{"formula": "rubidium thallium lutetium fluoride (Rb₂TlLuF₆)", "sg": "P2₁, monoclinic", "xc": "HSE06", "enthalpy of formation [eV/atom]": -3.2}
{"formula": "barium metasilicate", "sg": "Pna2₁, orthorhombic", "xc": "HSE06", "enthalpy of formation [eV/atom]": -3.1, "expt.": "BaSiO3 (P212121): formation enthalpy -1610 kJ/mol, or -3.33 eV/atom"}
{"formula": "SeOBr2", "sg": "P-1", "xc": "PBE+D3", "enthalpy of formation [eV/atom]": -0.3, "expt.": "SeOBr2 (phase not stated): formation enthalpy -0.36275 eV/atom (298.15 K)"}
{"formula": "Li-Mg-Hg compound Li₄Mg₃Hg₂", "sg": "C2/m, monoclinic", "xc": "r2SCAN", "enthalpy of formation [eV/atom]": -0.2}
{"formula": "Hg2BrCl", "sg": "I4mm", "xc": "r2SCAN+D4", "enthalpy of formation [eV/atom]": -0.6}
{"formula": "Hf5Pt3B", "sg": "P63/mcm", "xc": "r2SCAN+rVV10", "enthalpy of formation [eV/atom]": -0.9}
{"formula": "silver lutetium fluoride (AgLuF₄)", "sg": "I4/mcm, tetragonal", "xc": "r2SCAN", "enthalpy of formation [eV/atom]": -3.3}
{"formula": "lithium gold oxide (Li₃AuO₂)", "sg": "Ibam, orthorhombic", "xc": "r2SCAN", "enthalpy of formation [eV/atom]": -1.5}
{"formula": "europium bismuth sulfide (Eu₃Bi₂S₆)", "sg": "C2/m, monoclinic", "xc": "r2SCAN+rVV10", "enthalpy of formation [eV/atom]": -1.5}
{"formula": "lithium orthothiostannate", "sg": "P-42₁c, tetragonal", "xc": "PBEsol", "enthalpy of formation [eV/atom]": -1.0}
{"formula": "barium chromium sulfide (Ba₂CrS₃)", "sg": "P4/nmm, tetragonal", "xc": "r2SCAN", "enthalpy of formation [eV/atom]": -1.9}
{"formula": "lithium copper cobalt fluoride (LiCuCoF₆)", "sg": "Pc, monoclinic", "xc": "r2SCAN+U", "enthalpy of formation [eV/atom]": -2.2}